Calculated properties

crystal  space group  system  method  remark  result
gaseous CoFCl(tmeda)  -  name: chlorofluoro(tetramethylethylenediamine)cobalt  binary-encounter-Bethe (BEB) theory on G0W0 levels//ωB97X-D3(BJ)  not checked against measurements  rate coefficient for ionization by electron impact (Maxwell–Boltzmann distribution, k_BT_e = 2 eV) 5.9e-16 m³/s; rate coefficient for ionization by electron impact (Maxwell–Boltzmann distribution, k_BT_e = 3 eV) 4.8e-15 m³/s; rate coefficient for ionization by electron impact (Maxwell–Boltzmann distribution, k_BT_e = 5 eV) 3.3e-14 m³/s; rate coefficient for ionization by electron impact (Maxwell–Boltzmann distribution, k_BT_e = 10 eV) 1.8e-13 m³/s
Si(100)-(2×1) slab fully Cl-capped at the dimers, one Cl per dimer atom  -  etch step Cl(g) → Cl (on its neighbour Si), with none of the surface's bonds parted (the first reaction of Cl• near the Si-Si back bond of (*O)(*Si)(*SiCl)SiCl; O inserted in one of its back bonds), lateral cell area of 1.18 nm²  r²SCAN+rVV10  its electronic state is in doubt; the etchant has already bound at the start; the saddle may be that of another motion; without the halogen atom's spin-orbit coupling  zero-point correction to the apparent activation barrier, measured from the separated reactants 0.00 eV
the reaction Rh(CH2CHCH2)3* → Rh(CH2CHCH2)2(CH2CHCH)* + H* on Rh(211) precovered with 7.9 NH per nm²  -  1.78 nm² cell  optB88-vdW//rev-vdW-DF2  the same calculation in rev-vdW-DF2 missed its lab check on clean surfaces' barriers; an adsorbed state may be short-lived; the layer rearranges into a higher form than its reference, and a lower one may exist; the barrier may be too low, as DFT didn't follow the whole path  reaction barrier measured from the adsorbed reactant 1.28 eV
orthorhombic Hf0.5Zr0.5O2 between TiN(111) electrodes with 5.6 more O per nm²  -  Ti atom (bonded to 3 N at 2.03 to 2.08 Å, 1 O at 2.37 Å and 1 Si at 2.54 Å; bonded to the added Si; in the electrode's outer plane that the polarization points towards) at Si on Hf's site (2.0 Å into the orthorhombic Hf0.5Zr0.5O2 from the electrode's outer plane that the polarization points towards) in a stack  DFT-r2SCAN  one small model of the interface; the oxide has a head-to-head domain wall; includes a wider rearrangement of the stack; atoms move off their sites  q_Bader(Ti) in the ground state 1.49 e
an O vacancy near the interface of SiO2 on Si0.5Ge0.5(001) strained to Si  -  0.9 Å into the Si0.5Ge0.5 from interface 1, total charge 0, reaction: Si-Si + H2O → Si-OH + H-Si  r²SCAN+rVV10  one path at one site in one model; the bonds that change differ from those named; the reactants have a lower arrangement; not checked against measurements  IS energy referenced to the separated reactants, neutral site and gas-phase H2O -0.32 eV
OH-terminated α-cristobalite SiO2(101) with 4.9 single Si-OH groups per nm²  -  band of the O-H stretch of hydrogen-bonded OH bonded to Si (the 3rd highest in wavenumber of 3 such; one mode per cell) at the reacting site after the step O-H* + Si(nPr)(OMe)3 → O-Si(OMe)3* + C3H8, lateral cell size 1.6 nm²  DFT-PBEsol  such values missed their lab check in r2SCAN+rVV10; the product may have lower forms  harmonic frequency 3108 cm-1
amorphous In-Ga oxide (In:Ga = 1:5)  -  In atom (neighbours O at 2.06, 2.08, 2.15, 2.18 and 2.23 Å; nearest metal Ga at 3.06 Å; 2.29 Å from the defect) at an O vacancy (charge +2; the missing O was bonded to 1 In and 2 Ga; nearest metals Ga at 2.1 Å, In at 2.3 Å, Ga at 3.1 Å, Ga at 3.5 Å and In at 3.6 Å)  LAK ΔSCF on r²SCAN geometries  not checked against measurements; a learned potential made the glass; without the cell's charged background, about 0.2 eV higher per unit of positive charge  In 3d binding energy relative to the average for indium in the defect-free film 0.64 eV
tetragonal Ir1 O2  P42/mnm, tetragonal  Bi impurity, chemical-potential range limited by precipitation of the pure elements or by vacancies forming spontaneously, without other compounds as competing phases  DFT-r2SCAN  this method missed its lab check  activation energy for Ir-vacancy-mediated diffusion at equilibrium under Ir-rich conditions, referenced to the most stable site 8.41 eV; activation energy for Ir-vacancy-mediated diffusion at equilibrium under O-rich conditions, referenced to the most stable site 5.55 eV
Ir(111), with a quarter layer of O in fcc hollows (2×2)  -  band of the bend of CH bonded to two C and Ir (mixed with the C-C stretch of CH bonded to two C and Ir; the 5th highest in wavenumber of 6 such; 4 modes per cell) at the reacting site after the step RuCp2 → Ru(C5H5)* + C5H5*, 1.0 nm² cell  DFT-PBEsol  such values missed their lab check in r2SCAN+rVV10; the product may have lower forms  harmonic band position averaged over modes with intensities as weights 926 cm-1
6-atom Pd nanocluster on W(110) with O occupying threefold hollows in a (2×1) superstructure at 50% of a monolayer  -  lowest-energy structure lying parallel to the surface  r²SCAN+rVV10  the flat form isn't level  min. d(Pd–Pd), intracluster 2.75 angstrom; nearest-neighbour distance to surface O 2.04 angstrom; net Bader charge of the cluster -1.32 e; net Hirshfeld spin moment of the cluster 0.0 Bohr magnetons; cluster–support adhesion energy, E_adh (gas-phase cluster fixed in the adsorbed geometry as reference, positive for binding) 17.20 eV
zincblende InP  F-43m, cubic  nearest-neighbor H_i–S_P pair, ground-state configuration in each charge state  DD-r²SCAN  -  relaxation volume in charge state 0 5.8 Å3; slope of the defect formation energy versus biaxial strain in the (001) plane (tensile positive) for charge state 0 -23 meV/%; strain sensitivity of the defect formation energy under [110] uniaxial tensile stress, signed minimum over orientations (q = 0) -15 meV/%; strain sensitivity of the defect formation energy under [110] uniaxial tensile stress, signed maximum over orientations (q = 0) -8 meV/%
InF3(01-12)  -  ligand transfer F* + HI → I* + HF, which hands I to a top In atom (originally bonded to 6 F), lateral cell area of 1.17 nm²  HSE06-D3(BJ)//r²SCAN+rVV10  r2SCAN+rVV10 missed its lab check on barriers; a more strongly bound state lies off this path  overall barrier including desorption (largest rise from any state to a later one) 0.41 eV